Relaxed structures from a DFT study of S on C's site at the C core of the 90° Shockley partial in SiC (F-43m)

They can include metastable forms and reference structures, such as a clean host or a free molecule. Learned potentials proposed many of the starting structures, and made any amorphous part.

The defect in the dipole's cell (C287SSi288), relaxed in r2SCAN:
576
Lattice="15.0888 -15.1411 0.0158 16.9147 15.1411 -0.0209 0 0 12.3218" pbc="T T T"
Si 17.461 -12.284 0.011
C 12.055 -10.409 0.01
Si 13.841 -9.771 0.009
C 8.444 -7.876 0.017
C 13.822 -7.883 0.006
Si 15.607 -7.252 0.006
C 15.641 -5.367 0.005
C 20.909 -5.393 0.005
Si 22.673 -4.827 0.019
Si 6.604 -4.691 0.011
Si 17.423 -4.735 0.003
C 22.706 -2.929 0.021
C 27.85 -2.921 -0.002
C 6.527 -2.801 0.006
C 17.533 -2.849 0.001
Si 2.879 -2.195 0.01
Si 14.032 -2.201 0.002
C 2.618 -0.308 0.032
C 14.295 -0.317 0.003
Si 0.82 0.323 0.003
Si 6.054 0.361 0.016
C 16.284 2.21 -0.002
C 27.267 2.166 0.005
Si 18.081 2.841 -0.006
Si 29.057 2.846 -0.005
Si 12.829 2.893 0
C 18.159 4.734 0.001
C 23.555 4.688 0.026
C 12.87 4.762 0.005
Si 25.353 5.346 0.006
Si 14.634 5.371 0.002
Si 19.951 5.357 0.005
C 9.339 7.24 -0.004
C 14.639 7.253 0.004
C 19.97 7.256 0.002
Si 11.106 7.839 0.018
Si 16.405 7.884 -0.001
Si 21.757 7.894 0.006
C 11.082 9.711 0.043
C 16.365 9.774 -0.005
C 21.733 9.794 -0.004
Si 12.834 10.338 -0.001
Si 18.132 10.408 -0.008
C 18.032 12.299 -0.016
Si 24.468 -2.562 0.124
Si 10.918 0.494 0.138
Si 23.522 2.776 0.06
S 25.083 -0.424 0.67
Si 8.819 0.502 1.165
C 9.41 -2.733 1.448
C 26.76 -0.496 1.365
C 13.054 -12.934 1.547
C 14.738 -10.406 1.549
C 20.03 -10.368 1.53
Si 16.507 -9.769 1.548
C 11.13 -7.883 1.547
C 16.488 -7.887 1.546
C 21.773 -7.884 1.537
Si 18.256 -7.252 1.543
Si 12.931 -7.249 1.548
C 12.964 -5.354 1.547
C 18.284 -5.373 1.543
C 7.551 -5.294 1.547
Si 20.052 -4.758 1.549
Si 9.37 -4.658 1.509
Si 14.769 -4.73 1.545
C 20.138 -2.873 1.542
C 14.876 -2.841 1.547
Si 11.341 -2.152 1.525
Si 16.687 -2.207 1.539
C 22.142 -0.384 1.509
C 16.933 -0.321 1.524
Si 18.745 0.311 1.493
Si 30.192 0.317 1.513
C 3.261 2.228 1.533
C 13.653 2.218 1.541
C 18.966 2.199 1.529
C 8.451 2.317 1.466
Si 15.431 2.845 1.54
Si 20.789 2.808 1.532
Si 4.985 2.903 1.516
Si 10.204 2.942 1.524
C 15.501 4.736 1.542
C 20.853 4.711 1.543
C 26.247 4.674 1.542
C 10.222 4.793 1.538
Si 6.697 5.398 1.507
Si 11.993 5.374 1.544
Si 17.279 5.365 1.54
C 17.294 7.26 1.54
C 22.669 7.259 1.547
Si 13.752 7.864 1.546
Si 19.074 7.891 1.54
C 13.716 9.748 1.547
C 19.043 9.789 1.535
Si 15.468 10.39 1.536
Si 20.824 10.433 1.534
C 15.372 12.281 1.523
Si 17.117 12.929 1.523
C 16.893 14.821 1.518
Si 14.822 -12.29 1.55
Si 11.137 -9.792 1.553
Si 23.543 -7.303 1.552
Si 7.546 -7.222 1.559
C 23.538 -5.447 1.56
Si 25.292 -4.865 1.629
C 3.826 -2.811 1.555
Si 27.002 -2.379 1.56
Si 21.899 -2.282 1.567
Si 5.614 -2.143 1.568
C 5.338 -0.256 1.613
C 11.76 -0.3 1.589
Si 3.486 0.344 1.563
Si 13.505 0.324 1.559
Si 26.282 2.753 1.564
Si 22.651 5.344 1.565
C 11.99 7.241 1.556
C 25.267 -2.989 1.708
C 24.368 2.144 1.674
Si 23.712 0.392 2.111
C 9.096 -0.277 2.893
Si 8.605 -2.104 3.021
C 29.304 -0.336 3.022
Si 21.267 0.261 3.049
Si 27.474 0.293 3.026
Si 7.581 2.945 3.014
C 7.581 4.801 3.042
C 15.716 -12.927 3.089
Si 17.469 -12.284 3.093
C 12.053 -10.417 3.09
C 17.395 -10.403 3.087
Si 13.838 -9.775 3.088
Si 19.15 -9.76 3.081
C 8.444 -7.876 3.096
C 13.822 -7.888 3.086
C 19.129 -7.889 3.082
Si 15.605 -7.255 3.085
Si 20.891 -7.275 3.08
Si 10.239 -7.222 3.084
C 15.64 -5.37 3.084
C 20.898 -5.416 3.085
C 10.258 -5.301 3.071
Si 22.659 -4.851 3.096
Si 12.081 -4.703 3.087
Si 17.422 -4.737 3.083
Si 6.655 -4.634 3.093
C 22.669 -3.017 3.094
C 17.523 -2.854 3.08
C 27.856 -2.911 3.109
C 12.164 -2.807 3.096
C 6.647 -2.668 3.091
Si 2.872 -2.197 3.088
Si 14.024 -2.194 3.09
Si 19.301 -2.234 3.08
C 2.626 -0.307 3.087
C 14.299 -0.313 3.111
C 19.512 -0.344 3.06
Si 0.831 0.325 3.072
Si 10.871 0.345 3.091
Si 16.101 0.318 3.085
C 11.019 2.237 3.06
C 16.291 2.209 3.077
C 21.665 2.151 3.097
C 27.252 2.171 3.072
C 5.824 2.351 3.068
Si 12.796 2.849 3.076
Si 18.088 2.841 3.073
Si 29.046 2.835 3.064
C 12.851 4.733 3.083
C 18.164 4.735 3.077
C 23.547 4.713 3.133
Si 25.356 5.348 3.09
Si 9.345 5.394 3.073
Si 14.624 5.357 3.081
Si 19.958 5.36 3.082
C 14.632 7.243 3.084
C 9.339 7.251 3.083
C 19.98 7.266 3.079
Si 11.108 7.837 3.103
Si 16.401 7.878 3.08
Si 21.772 7.911 3.084
C 11.093 9.698 3.131
C 16.362 9.77 3.076
C 21.764 9.833 3.075
Si 12.835 10.343 3.098
Si 18.129 10.405 3.073
C 18.027 12.296 3.064
Si 14.479 12.911 3.061
Si 6.019 0.501 3.215
Si 23.523 2.822 3.211
Si 24.337 -2.342 3.28
C 23.796 -0.497 3.807
Si 8.111 0.509 4.25
C 22.262 -0.506 4.429
C 8.441 2.32 4.549
C 13.042 -12.937 4.625
Si 14.815 -12.295 4.629
C 14.735 -10.409 4.629
C 20.03 -10.364 4.63
Si 11.152 -9.77 4.632
Si 16.505 -9.772 4.627
C 11.139 -7.871 4.624
C 16.486 -7.889 4.626
C 21.776 -7.88 4.621
Si 18.254 -7.255 4.624
Si 23.544 -7.287 4.637
Si 7.545 -7.223 4.638
Si 12.935 -7.245 4.625
C 12.969 -5.354 4.622
C 18.28 -5.379 4.624
C 23.541 -5.428 4.644
C 7.551 -5.297 4.633
Si 20.048 -4.77 4.624
Si 9.367 -4.66 4.623
Si 14.771 -4.731 4.625
C 20.12 -2.897 4.622
C 3.809 -2.83 4.623
C 14.881 -2.846 4.624
C 9.404 -2.734 4.619
Si 21.879 -2.337 4.623
Si 26.959 -2.275 4.635
Si 16.687 -2.208 4.621
Si 5.58 -2.144 4.628
C 26.731 -0.38 4.551
C 16.93 -0.323 4.623
Si 3.424 0.336 4.646
Si 13.441 0.336 4.646
Si 18.718 0.315 4.612
Si 30.175 0.314 4.582
C 3.255 2.229 4.622
C 13.642 2.219 4.62
C 18.952 2.204 4.616
Si 15.428 2.842 4.617
Si 20.768 2.825 4.626
Si 26.34 2.826 4.645
Si 4.981 2.909 4.62
Si 10.199 2.897 4.598
C 15.498 4.733 4.62
C 20.844 4.724 4.626
C 26.281 4.72 4.623
C 10.218 4.765 4.609
Si 6.699 5.399 4.594
Si 11.988 5.363 4.625
Si 17.279 5.362 4.618
C 11.99 7.233 4.637
C 17.293 7.256 4.619
C 22.664 7.27 4.631
Si 13.752 7.858 4.627
Si 19.073 7.887 4.619
C 13.72 9.737 4.628
C 19.039 9.782 4.613
Si 15.469 10.391 4.616
Si 20.818 10.424 4.613
C 15.374 12.284 4.604
Si 17.118 12.93 4.603
C 16.898 14.823 4.587
Si 25.295 -4.83 4.684
C 25.274 -2.969 4.735
Si 11.298 -2.155 4.652
C 5.165 -0.282 4.681
C 11.578 -0.27 4.694
C 24.558 2.161 4.745
Si 22.642 5.361 4.655
Si 24.991 0.283 4.982
C 7.827 -0.283 5.96
Si 8.325 -2.137 6.093
C 19.619 -0.339 6.106
C 29.363 -0.34 6.127
Si 21.474 0.265 6.059
Si 27.573 0.268 6.087
C 21.685 2.162 6.139
C 5.875 2.256 6.144
Si 7.591 2.932 6.102
C 7.58 4.789 6.127
Si 9.346 5.383 6.147
C 18.033 12.298 6.146
Si 14.475 12.905 6.143
C 15.711 -12.927 6.171
Si 17.462 -12.283 6.173
C 12.054 -10.413 6.172
C 17.395 -10.398 6.168
Si 13.838 -9.774 6.171
Si 19.148 -9.742 6.163
C 8.442 -7.876 6.178
C 13.821 -7.884 6.168
C 19.134 -7.871 6.163
Si 15.606 -7.253 6.167
Si 20.901 -7.256 6.162
Si 10.241 -7.234 6.165
C 15.64 -5.367 6.166
C 20.922 -5.382 6.167
C 10.271 -5.327 6.151
Si 22.692 -4.79 6.183
Si 6.604 -4.69 6.172
Si 12.091 -4.714 6.162
Si 17.423 -4.735 6.164
C 22.748 -2.901 6.184
C 27.846 -2.918 6.166
C 6.527 -2.801 6.167
C 12.194 -2.826 6.161
C 17.529 -2.849 6.162
Si 2.88 -2.195 6.172
Si 14.031 -2.201 6.164
Si 19.318 -2.221 6.155
C 2.619 -0.308 6.194
C 14.293 -0.317 6.165
Si 0.82 0.323 6.167
Si 16.089 0.321 6.154
Si 6.055 0.361 6.177
C 16.282 2.21 6.159
C 27.266 2.159 6.168
C 11.075 2.342 6.153
Si 18.079 2.842 6.156
Si 23.529 2.775 6.225
Si 29.047 2.837 6.156
Si 12.83 2.892 6.16
C 18.158 4.735 6.161
C 23.548 4.694 6.189
C 12.871 4.761 6.165
Si 25.349 5.344 6.167
Si 14.635 5.371 6.163
Si 19.95 5.359 6.165
C 9.34 7.241 6.157
C 14.64 7.252 6.166
C 19.969 7.257 6.162
Si 11.105 7.845 6.178
Si 16.405 7.883 6.16
Si 21.756 7.897 6.167
C 11.082 9.714 6.203
C 16.366 9.773 6.156
C 21.732 9.796 6.157
Si 12.83 10.348 6.165
Si 18.133 10.407 6.153
Si 24.513 -2.325 6.328
Si 10.918 0.494 6.299
C 25.063 -0.496 6.77
Si 8.819 0.502 7.326
C 26.594 -0.495 7.481
C 9.41 -2.733 7.61
C 22.156 -0.38 7.648
C 8.451 2.317 7.626
C 13.053 -12.935 7.708
Si 14.819 -12.291 7.711
C 14.738 -10.406 7.709
C 20.031 -10.368 7.691
Si 11.132 -9.795 7.712
Si 16.507 -9.769 7.708
C 11.129 -7.885 7.708
C 16.488 -7.887 7.706
C 21.774 -7.883 7.698
Si 18.257 -7.25 7.704
Si 23.543 -7.299 7.71
Si 7.545 -7.222 7.719
Si 12.929 -7.25 7.709
C 12.964 -5.354 7.708
C 18.286 -5.371 7.704
C 23.539 -5.448 7.718
C 7.551 -5.293 7.708
Si 20.055 -4.754 7.706
Si 9.37 -4.658 7.67
Si 14.769 -4.73 7.706
C 20.14 -2.87 7.699
C 3.826 -2.811 7.716
C 14.875 -2.841 7.709
Si 21.905 -2.273 7.708
Si 26.966 -2.334 7.711
Si 11.341 -2.152 7.687
Si 16.687 -2.206 7.702
Si 5.615 -2.143 7.729
C 16.933 -0.32 7.689
Si 3.488 0.344 7.724
Si 13.505 0.324 7.721
Si 18.748 0.312 7.661
Si 30.183 0.314 7.67
C 3.262 2.228 7.694
C 13.652 2.218 7.702
C 18.962 2.202 7.69
Si 26.266 2.742 7.71
Si 15.43 2.846 7.702
Si 20.784 2.813 7.694
Si 4.985 2.904 7.677
Si 10.205 2.942 7.685
C 15.501 4.735 7.703
C 20.849 4.716 7.703
C 26.243 4.671 7.7
C 10.222 4.793 7.698
Si 22.648 5.346 7.724
Si 6.697 5.4 7.667
Si 11.994 5.373 7.704
Si 17.279 5.365 7.702
C 11.992 7.24 7.714
C 17.294 7.259 7.701
C 22.667 7.262 7.709
Si 13.752 7.866 7.706
Si 19.074 7.891 7.701
C 13.716 9.748 7.707
C 19.044 9.788 7.696
Si 15.467 10.39 7.696
Si 20.824 10.433 7.696
C 15.372 12.279 7.684
Si 17.114 12.929 7.684
C 16.89 14.821 7.679
Si 25.287 -4.847 7.777
C 5.339 -0.256 7.774
C 11.76 -0.3 7.751
C 24.374 2.115 7.812
C 25.263 -2.998 7.867
Si 23.891 0.247 7.986
C 9.095 -0.277 9.054
Si 27.428 0.271 9.105
C 15.716 -12.927 9.25
C 12.051 -10.419 9.25
C 17.395 -10.403 9.248
Si 13.837 -9.777 9.248
Si 19.149 -9.76 9.241
C 13.821 -7.888 9.247
C 19.128 -7.889 9.243
Si 15.605 -7.255 9.246
Si 20.89 -7.276 9.24
Si 10.238 -7.223 9.244
C 15.641 -5.369 9.245
C 20.897 -5.418 9.245
C 10.257 -5.301 9.232
Si 22.657 -4.854 9.247
Si 12.081 -4.703 9.248
Si 17.424 -4.734 9.243
C 22.667 -3.023 9.245
C 17.529 -2.851 9.241
Si 2.872 -2.197 9.249
Si 19.309 -2.224 9.236
Si 8.605 -2.104 9.182
C 2.627 -0.307 9.247
C 19.542 -0.335 9.218
C 29.286 -0.338 9.172
Si 0.832 0.324 9.229
Si 16.103 0.318 9.248
Si 21.323 0.276 9.179
C 11.019 2.237 9.221
C 16.29 2.21 9.24
C 27.245 2.167 9.224
C 5.824 2.351 9.229
Si 12.796 2.849 9.237
Si 18.087 2.841 9.235
Si 29.041 2.829 9.219
Si 7.581 2.944 9.175
C 12.851 4.733 9.243
C 18.164 4.736 9.24
C 7.581 4.8 9.202
Si 25.351 5.344 9.243
Si 9.344 5.392 9.233
Si 14.624 5.357 9.242
Si 19.957 5.361 9.243
C 9.338 7.249 9.241
C 14.632 7.243 9.244
C 19.979 7.267 9.241
Si 16.401 7.878 9.24
Si 21.772 7.911 9.246
C 16.363 9.769 9.236
C 21.764 9.832 9.236
Si 18.129 10.404 9.234
C 18.028 12.295 9.224
Si 14.471 12.912 9.214
Si 17.468 -12.285 9.253
C 8.443 -7.877 9.256
Si 6.655 -4.634 9.254
C 27.847 -2.905 9.26
C 12.164 -2.807 9.257
C 6.647 -2.668 9.253
Si 14.025 -2.193 9.252
C 14.3 -0.312 9.273
Si 10.871 0.345 9.252
C 21.657 2.163 9.256
Si 23.507 2.795 9.319
C 23.545 4.7 9.283
Si 11.109 7.833 9.258
C 11.093 9.691 9.279
Si 12.83 10.348 9.25
Si 24.344 -2.362 9.398
Si 6.019 0.5 9.376
C 23.827 -0.533 9.851
Si 8.111 0.508 10.411
C 22.306 -0.504 10.561
C 26.735 -0.373 10.709
Si 30.177 0.314 10.723
C 8.44 2.32 10.71
C 16.898 14.823 10.742
C 13.039 -12.937 10.783
Si 14.815 -12.295 10.788
C 14.734 -10.41 10.79
C 20.029 -10.366 10.791
Si 11.156 -9.766 10.789
Si 16.505 -9.772 10.788
C 11.14 -7.869 10.784
C 16.485 -7.89 10.787
C 21.774 -7.884 10.781
Si 18.253 -7.255 10.784
Si 23.542 -7.296 10.795
Si 7.545 -7.225 10.798
Si 12.936 -7.243 10.785
C 12.97 -5.353 10.783
C 18.28 -5.378 10.784
C 23.538 -5.436 10.802
C 7.551 -5.298 10.794
Si 25.3 -4.865 10.829
Si 20.047 -4.769 10.779
Si 9.367 -4.661 10.783
Si 14.773 -4.73 10.786
C 20.124 -2.894 10.78
C 3.809 -2.83 10.784
C 14.884 -2.845 10.785
C 9.403 -2.735 10.78
Si 21.881 -2.332 10.758
Si 26.964 -2.287 10.783
Si 11.298 -2.155 10.813
Si 16.692 -2.206 10.781
Si 5.579 -2.144 10.789
C 5.165 -0.282 10.842
C 16.941 -0.322 10.783
Si 3.423 0.335 10.807
Si 13.441 0.336 10.807
Si 18.736 0.315 10.766
Si 25.009 0.381 10.838
C 3.254 2.228 10.783
C 13.641 2.22 10.782
C 18.953 2.206 10.779
Si 15.428 2.842 10.778
Si 20.768 2.826 10.779
Si 26.357 2.847 10.791
Si 4.981 2.908 10.78
Si 10.199 2.897 10.759
C 15.498 4.734 10.782
C 20.844 4.724 10.788
C 26.283 4.729 10.782
C 10.218 4.765 10.769
Si 6.698 5.395 10.754
Si 11.988 5.362 10.786
Si 17.279 5.363 10.78
Si 22.644 5.352 10.807
C 11.988 7.233 10.797
C 17.293 7.256 10.78
C 22.666 7.265 10.791
Si 13.751 7.858 10.786
Si 19.073 7.886 10.781
C 13.719 9.738 10.784
C 19.039 9.781 10.774
Si 15.469 10.39 10.774
Si 20.818 10.423 10.774
C 15.373 12.284 10.76
Si 17.118 12.93 10.761
C 25.278 -2.995 10.871
C 11.578 -0.27 10.855
C 24.557 2.186 10.87
C 7.827 -0.283 12.122
Si 21.496 0.264 12.211
Si 27.631 0.299 12.21
C 15.709 -12.928 12.331
C 17.393 -10.4 12.329
Si 19.146 -9.745 12.323
C 19.13 -7.875 12.324
Si 20.895 -7.266 12.322
Si 10.242 -7.233 12.326
C 10.272 -5.327 12.312
Si 12.092 -4.713 12.323
C 12.195 -2.825 12.322
Si 19.323 -2.221 12.313
Si 8.325 -2.137 12.254
C 19.636 -0.34 12.264
C 29.383 -0.34 12.278
Si 16.092 0.321 12.312
C 21.692 2.159 12.297
C 5.875 2.256 12.305
C 11.075 2.343 12.314
Si 7.591 2.931 12.263
C 7.579 4.788 12.288
Si 9.346 5.381 12.308
Si 14.485 12.902 12.299
